Simulation summary

crystal; space group; case; functional; remark; surface energy [J/m2]
B2 ScRu; Pm-3m; (110) surface, 13.6 Å film; LDA; doubtful: it includes the strain energy of another functional's geometry; 2.21
Lu; P63/mmc; (0001) surface, 16.1 Å film; GGA-PBE; doubtful: it includes the strain energy of another functional's geometry; 1.16
orthorhombic CuSbS2 (100) surface; Pmn2_1, no. 31; 5.8 Å thick; PET-MAD-S 1.6 (machine-learned potential); -; 0.37
trigonal ZnCdS2 (11-20) surface; P3m1, no. 156; 5.9 Å thick; r²SCAN; -; 0.43
orthorhombic Ni2Fe3 (010) surface; Fmmm, no. 69; 7.5 Å thick; GGA-PBEsol; -; 2.63
H-phase AlTi2N (11-20) surface; -; 4.4 Å thick; MACE-MPA-0 (machine-learned potential); -; 2.17
β-HgS (110) surface; F-43m, no. 216; 22.9 Å thick; Stillinger-Weber (force field); -; 0.66
trigonal GaInNAs (11-20) surface; P3m1, no. 156; 5.6 Å thick; GGA-PBEsol; doubtful: it includes the strain energy of another functional's geometry; 0.25